First-principles data

| Formula | Case | Functional | Remark | E<sub>rxn</sub> to the adsorbed product (lowest-energy configuration found) [eV] |
|---|---|---|---|---|
| Ru(0001) bearing 1.0 terrace F per nm² | etch step *RuO3 + *F → RuO3F(g) (the Ru is an adatom, and takes F from the terrace), in-plane supercell area: 1.01 nm2 | rev-vdW-DF2//r²SCAN+rVV10 | not checked against measurements; a structure isn't fully relaxed | 0.29 |